First-principles data

clean Rh(111), surface Rh atom (bonded to 9 Rh, and to Cl of the adsorbate; level with the adsorbate-free surface's top heavy atom; one of 3 alike) beside the adsorbed product of the step TiCl4 → TiCl3* + Cl*, at a coverage of 1.01/nm² | r²SCAN+rVV10 (remark: the product may have lower forms) | minimum Rh–Rh bond length: 2.63 Å | Rh-Rh bond length (max): 2.76 Å | interatomic distance of the Rh-Cl bond (substrate to adsorbate): 2.44 Å